First-principles data

Ba2BiGa11O20 [Cm, No. 8] / r2SCAN shifted to the HSE06 gap+SOC / direct absorption edge (α = 1 μm⁻¹) 4.71 eV / calculated absorption onset relative to the band gap 0.02 eV / direct absorption edge (α = 10 μm⁻¹) 5.00 eV / direct absorption coefficient at 589 nm 0.00 per μm / ideal solar conversion efficiency of a 0.5 micron thick PV cell without phonon-assisted absorption 0.0 %
HgH2F3 [P2_1/m, No. 11] / r2SCAN+rVV10 / ε_1 at 633 nm 1.4 / absorptive part ε_2 of the complex permittivity for 633 nm light 0.11
HfPt6Cu [P4/mmm] / r²SCAN / d_NN(Pt–Cu) 2.75 Å / shortest Pt–Pt bond length 2.75 Å / d_NN(Hf–Pt) 2.79 Å
Li2UGeSe4 [P2/m, No. 10] / r2SCAN shifted to the HSE06 gap / n (λ = 589 nm, E nearly ⊥ bc) 2.78 / refractive index at 589 nm at 4° to the c axis 3.28 / n (E ∥ b, λ = 589 nm) 3.75
Cs3La3PuTe8 [R-3m, No. 166] / r2SCAN+rVV10 / EFG V_zz (Cs) -7.96 ×10²¹ V/m² / electric field gradient asymmetry η at the cesium nucleus 0.33 / modulus of the cesium nuclear quadrupole coupling e²Qq/h 0.660 MHz / highest-frequency Cs NQR line 0.140 MHz / EFG V_zz (La) 3.07 ×10²¹ V/m² / electric field gradient asymmetry η at the lanthanum nucleus 0.19
SmHP4O12 [P-1] / r²SCAN / C24 -8.2 GPa / C25 -0.2 GPa / C26 -9.7 GPa / C34 -13.7 GPa / C35 -0.4 GPa / C36 -9.5 GPa
La2SnO5 [Pnma, No. 62] / r2SCAN shifted to the HSE06 gap / index of refraction along a at a wavelength of 589 nm 2.00 / n (E ∥ b, λ = 589 nm) 2.02 / RI at 589 nm (along c) 2.00
AgGa2Al2 [R-3m, No. 166] / r²SCAN / Ag 4d orbital occupancy per atom 9.8 / barycentre of the filled part of the Ag 4d band referenced to the Fermi energy -5.72 eV / Ga 4s orbital occupancy per atom 1.2 / barycentre of the filled part of the Ga 4s band referenced to the Fermi energy -5.17 eV / Ga 4p orbital occupancy per atom 1.8 / barycentre of the filled part of the Ga 4p band referenced to the Fermi energy -4.66 eV